Computed values

When a Ga atom (bonded to 4 O; 3.86 Å from the defect) at interstitial H (charge -1; as H on metal; nearest metals Ga at 1.6 Å, In at 2.1 Å, Ga at 3.0 Å, Ga at 3.0 Å and Ga at 3.3 Å) in amorphous In-Ga mixed oxide with a molar In-to-Ga ratio of 1:5 is calculated with LAK on r2SCAN geometries (remark: such values missed their lab check; a learned potential made the glass; usually not the lowest form at this charge), the ⁷¹Ga C_Q is 10.2 MHz.

When a Ga atom (bonded to 5 O at 1.86 to 2.09 Å) in amorphous InGaZnO_x (In/Ga/Zn molar ratio 1/4/1) (melt-quench model no. 7, without defects) is calculated with HSE06 on r2SCAN geometries (remark: such values missed their lab check; a learned potential made the glass), the ⁷¹Ga C_Q is -10.3 MHz.

We ran HSE06 on r2SCAN geometries on a Ga atom (bonded to 4 O at 1.83 to 1.86 Å) (the 3rd highest in coupling of 3 such) in amorphous Ga-Zn mixed oxide with a molar Ga-to-Zn ratio of 1:2 (melt-quench model no. 4, without defects) (remark: such values missed their lab check; a learned potential made the glass) and found that its ⁷¹Ga C_Q is -8.1 MHz.

We ran HSE06 on r2SCAN geometries on a Ga atom (bonded to 5 O; 3.97 Å from the defect) at an O vacancy holding one H (charge -1; as H on metal; the missing O was bonded to 2 Ga and 1 Zn; nearest metals Ga at 1.7 Å, Zn at 1.9 Å, Ga at 2.5 Å, Zn at 3.2 Å and Ga at 3.3 Å) in amorphous InGaZnO_x (In/Ga/Zn molar ratio 1/3/6) (remark: such values missed their lab check; a learned potential made the glass; it may ionize in a larger cell; metals trap two of the electrons, and in HSE06 such forms are almost never as stable as charge +1) and found that its ⁷¹Ga C_Q is -20.5 MHz.

We ran DFT (r2SCAN) on a Ga atom (bonded to 4 O and 1 H; to 4 O without the defect; 1.72 Å from the defect) at interstitial H (charge -1; as H on metal; nearest metals Zn at 1.6 Å, Ga at 1.7 Å, Ga at 3.1 Å, Zn at 3.2 Å and Zn at 3.4 Å) in amorphous Ga-Zn mixed oxide with a molar Ga-to-Zn ratio of 1:5 (remark: such values missed their lab check; a learned potential made the glass; usually not the lowest form at this charge) and found that its ⁷¹Ga C_Q is 8.5 MHz and its η (EFG) is 0.15.

When a Ga atom (bonded to 4 O at 1.84 to 1.95 Å) in amorphous In-Ga mixed oxide with a molar In-to-Ga ratio of 1:1 (melt-quench model no. 7, without defects) is calculated with DFT (r2SCAN) (remark: such values missed their lab check; a learned potential made the glass), the ⁷¹Ga C_Q is 16.8 MHz and the η (EFG) is 0.85.

We ran LAK on r2SCAN geometries on a Ga atom (bonded to 4 O; 3.78 Å from the defect) at an O vacancy holding one H (charge +1; as H on metal; the missing O was bonded to 2 In, 1 Ga and 1 Zn; nearest metals Zn at 2.0 Å, In at 2.2 Å, In at 2.3 Å, Ga at 2.5 Å and In at 3.3 Å) in amorphous InGaZnO_x (In/Ga/Zn molar ratio 1/2/1) (remark: such values missed their lab check; a learned potential made the glass) and found that its ⁷¹Ga C_Q is 13.4 MHz.

When a Ga atom (bonded to 4 O at 1.82 to 1.93 Å) in amorphous Ga-Zn mixed oxide with a molar Ga-to-Zn ratio of 2:1 (melt-quench model no. 6, without defects) is calculated with HSE06 on r2SCAN geometries (remark: such values missed their lab check; a learned potential made the glass), the ⁷¹Ga C_Q is -21.8 MHz.

When a Ga atom (bonded to 4 O; 3.02 Å from the defect) at interstitial H (charge -1; as H on metal; nearest metals In at 1.8 Å, In at 2.2 Å, Ga at 3.0 Å, Zn at 3.6 Å and In at 3.7 Å) in amorphous In-Ga-Zn oxide (In:Ga:Zn = 3:2:1) is calculated with HSE06 on r2SCAN geometries (remark: such values missed their lab check; a learned potential made the glass; usually not the lowest form at this charge; includes a lasting rearrangement of the glass), the ⁷¹Ga C_Q is -23.5 MHz.

When a Ga atom (bonded to 4 O; 3.73 Å from the defect) at an O vacancy (charge 0; the missing O was bonded to 2 Ga and 1 Zn; nearest metals Ga at 1.5 Å, Ga at 1.5 Å, Zn at 2.0 Å, Ga at 2.9 Å and Zn at 3.5 Å) in amorphous InGaZnO_x (In/Ga/Zn molar ratio 1/3/2) is calculated with LAK on r2SCAN geometries (remark: such values missed their lab check; a learned potential made the glass), the ⁷¹Ga C_Q is 7.8 MHz.

We ran HSE06 on r2SCAN geometries on a Ga atom (bonded to 4 O; to 5 O without the defect; 2.27 Å from the defect) at an O vacancy holding one H (charge +1; as H on metal; the missing O was bonded to 3 Ga; nearest metals Ga at 1.8 Å, Ga at 2.2 Å, Ga at 2.3 Å, Ga at 3.1 Å and Ga at 3.6 Å) in non-crystalline Ga₂O₃ (remark: such values missed their lab check; a learned potential made the glass) and found that its ⁷¹Ga C_Q is 18.8 MHz.

We ran DFT (r2SCAN) on a Ga atom (bonded to 4 O at 1.85 to 1.86 Å) in amorphous In-Ga mixed oxide with a molar In-to-Ga ratio of 1:2 (melt-quench model no. 8, without defects) (remark: such values missed their lab check; a learned potential made the glass) and found that its ⁷¹Ga C_Q is -7.1 MHz and its η (EFG) is 0.73.

When a Ga atom (bonded to 5 O; 3.98 Å from the defect) at interstitial H (charge +1; as a hydroxyl; nearest metals In at 2.6 Å, In at 2.6 Å, In at 2.6 Å, In at 2.8 Å and In at 3.2 Å) in amorphous In-Ga oxide (In:Ga = 3:1) is calculated with HSE06 on r2SCAN geometries (remark: such values missed their lab check; a learned potential made the glass; includes a lasting rearrangement of the glass), the ⁷¹Ga C_Q is 22.3 MHz.

We ran DFT (r2SCAN) on a Ga atom (bonded to 4 O; 3.43 Å from the defect) at an O vacancy holding two H (charge 0; as two H on metals; the missing O was bonded to 1 Ga and 2 Zn; nearest metals Ga at 1.9 Å, Zn at 1.9 Å, Zn at 2.1 Å, Zn at 3.1 Å and Ga at 3.3 Å) in amorphous InGaZnO_x (In/Ga/Zn molar ratio 1/1/2) (remark: such values missed their lab check; a learned potential made the glass; the sign means little, as η is near 1) and found that its ⁷¹Ga C_Q is -17.8 MHz and its η (EFG) is 0.90.

We ran DFT (r2SCAN) on a Ga atom (bonded to 4 O; 2.76 Å from the defect) at interstitial H (charge -1; as a hydroxyl; nearest metals Ga at 2.4 Å, In at 2.6 Å, Ga at 2.8 Å, In at 3.0 Å and In at 3.1 Å) in amorphous In-Ga mixed oxide with a molar In-to-Ga ratio of 2:1 (remark: such values missed their lab check; a learned potential made the glass; metals trap two of the electrons, and in HSE06 such forms are almost never as stable as charge +1) and found that its ⁷¹Ga C_Q is -16.5 MHz and its η (EFG) is 0.86.

When a Ga atom (bonded to 5 O at 1.85 to 2.23 Å) in amorphous InGaZnO_x (In/Ga/Zn molar ratio 3/1/1) (melt-quench model no. 7, without defects) is calculated with HSE06 on r2SCAN geometries (remark: such values missed their lab check; a learned potential made the glass), the ⁷¹Ga C_Q is 13.8 MHz.